Computed values

- Ag₂Ga₂Se₃S (space group C2): GW (G0W0@r²SCAN) theoretical band gap 1.91 eV
- ZrOsSi (space group Pnma), Os-189 Mossbauer data: DFT (r2SCAN) δ(Os) relative to the ¹⁸⁹Ir source -0.22 mm/s, eQV_zz(Os) -8.27 mm/s, EFG tensor eigenvalue Vzz for Os -11.6 ×10²¹ V/m², ηQ(Os) 0.83
- Mg₂IrSi (space group P6₃/mmc): DFT (r2SCAN) size of the Ir NMR quadrupolar coupling CQ 82.9 MHz, highest nuclear quadrupole resonance frequency of iridium 41.5 MHz
- Mg₃Se₂S (space group Cc): r²SCAN+rVV10 root-mean-square displacement of Mg along one axis at 0 K 0.060 Å, root-mean-square displacement of Se along one axis at 0 K 0.046 Å, root-mean-square displacement of S along one axis at 0 K 0.055 Å
- Ba₂ZnHfS₅ (space group Cmc2₁): r²SCAN + spin-orbit coupling (remark: The undoped crystal's own electrons and holes change the coefficient by 10 μV/K or more up to 10¹⁸ per cm³ at 900 K, and the second set's often at heavier doping and lower temperature too. Those values hang on the gap, and on giving electrons and holes the same relaxation time. r2SCAN usually makes a gap too narrow. HSE06 gives these bands a gap of 1.90 eV) intrinsic carrier conc. (T = 600 K) 2.3e+14 cm⁻³
- zircon lutetium orthovanadate: r²SCAN with HSE06 band edges (remark: only lower bounds) p-type limit of EF − EV 1.18 eV
- KSmTe₂ (space group R3̄m): hybrid DFT (HSE06) Sa (undoped, 900 K) -47 uV/K
- WPt₂Cu (space group P4/mmm): DFT (r2SCAN) EFG tensor eigenvalue Vzz for W 3.75 ×10²¹ V/m², EFG tensor eigenvalue Vzz for Pt 1.84 ×10²¹ V/m², ηQ(Pt) 0.00
- PtAu2F8 (space group P-1), 197Au Mössbauer spectrum: r²SCAN+rVV10 Mössbauer quadrupole splitting of gold -3.89 mm/s, EFG tensor eigenvalue Vzz for Au -36.5 ×10²¹ V/m², ηQ(Au) 0.15
- BaAg₂MgV₂O₈ (space group P3̄), F_O center, site 2d at 1/3 2/3 0.98: r²SCAN with HSE06 band edges (remark: further charges may be stable) classical barrier height Eb for nonradiative h⁺ capture at q = 0 0.85 eV
- Sm₂SCl₄ (space group C2/c): DFT (r2SCAN) m*_pol (electron) 5.4 m_0
- MnSc3N4 (space group Cmmm): r²SCAN + spin-orbit coupling orbital magnetic moment of manganese with spins along c -0.011 μ_B, orbital magnetic moment of manganese with spins along the a axis -0.010 μ_B
- K₃AuI₂ (space group Immm): r²SCAN+rVV10 EFG tensor eigenvalue Vzz for Au 1.31 ×10²¹ V/m², ηQ(Au) 0.05, size of the Au NMR quadrupolar coupling CQ 17.3 MHz, highest nuclear quadrupole resonance frequency of gold 8.66 MHz
- Y2IrCuC (space group P4/mmm), 193Ir Mössbauer spectrum: DFT (r2SCAN) Mössbauer quadrupole splitting of iridium -10.28 mm/s, EFG tensor eigenvalue Vzz for Ir -66.7 ×10²¹ V/m², ηQ(Ir) 0.00
- cuprous oxide (space group P2₁/m): HSE06 + spin-orbit coupling smallest eigenvalue of the σ/τ tensor at zero doping and 300 K 0.00044 ×10¹⁸ per Ω m s, smallest eigenvalue of the σ/τ tensor at zero doping and 600 K 0.039 ×10¹⁸ per Ω m s, smallest eigenvalue of the σ/τ tensor at zero doping and 900 K 0.22 ×10¹⁸ per Ω m s
- ZrPtGa (space group P6̄2c): DFT (r2SCAN) EFG tensor eigenvalue Vzz for Zr -5.08 ×10²¹ V/m²
- tungstenite (tungsten disulfide) (space group P6₃/mmc), free holes: r²SCAN + spin-orbit coupling (remark: The undoped crystal's own electrons and holes change the coefficient by 10 μV/K or more up to 10¹⁸ per cm³ at 900 K, and the second set's often at heavier doping and lower temperature too. Those values hang on the gap, and on giving electrons and holes the same relaxation time. r2SCAN usually makes a gap too narrow. HSE06 gives these bands a gap of 1.60 eV) (S²σ/τ)_max at T = 900 K subject to abs(S) ≥ 100 μV/K 23 ×10¹⁰ W/(m K² s)
- PuCl₂F (space group R3m): r²SCAN+rVV10 shifted to the HSE06 gap refractive index for 589 nm light polarised normal to the c axis 1.82, index of refraction for c-polarized light (589 nm) 1.77
- Sr₂AgAuP₂ (space group P6̄m2), Au-197 Mossbauer data: DFT (r2SCAN) Mössbauer quadrupole splitting of gold 5.60 mm/s, EFG tensor eigenvalue Vzz for Au 52.8 ×10²¹ V/m², ηQ(Au) 0.00
- Cu₅O₄(PO₄)₂ (space group P2₁/c): hybrid DFT (HSE06) theoretical band gap 1.15 eV
- Pd₁₅AuBi₄ (space group P4/mmm), Au-197 Mossbauer data: DFT (r2SCAN) Mössbauer quadrupole splitting of gold 0.38 mm/s, EFG tensor eigenvalue Vzz for Au 3.55 ×10²¹ V/m², ηQ(Au) 0.00
- Hf₂TlC (space group P6₃/mmc): HSE06 + spin-orbit coupling intrinsic thermopower at 600 K with a scattering rate proportional to the density of states -19 uV/K
- LaAuSn2 (space group Immm): DFT (r2SCAN) EFG tensor eigenvalue Vzz for Au 5.50 ×10²¹ V/m², ηQ(Au) 0.15, size of the Au NMR quadrupolar coupling CQ 72.7 MHz, highest nuclear quadrupole resonance frequency of gold 36.5 MHz
- Al₀.₈Er₀.₂O₁.₅ deposited on SiGe₃: DFT (r2SCAN) (remark: a learned potential made the glass; this method failed its lab check) density ρ of the insulating film 4.313 g/cm3, ε∞ of the gate dielectric 2.882